## rhombohedral Bi₂Te₃, bismuth-site sodium (Na_{Bi})
r2SCAN+rVV10 results
sodium Bader net charge at a total defect charge of -2: 0.83 e

## clean RuAl(110), ordered monolayer of the carboxylic acid C5H10O2 (R-COOH → RCOO* + ½ H2, R = butyl), 3.99 molecules per square nanometre, with 1 in the computational cell
optB88-vdW on rev-vdW-DF2 geometries results
remark: this kind of calculation missed its lab check; r2SCAN+rVV10's magnetism here may be an artefact; such changes were mostly too negative; noisy by about 0.05 eV
WF shift vs. uncoated substrate: -1.06 eV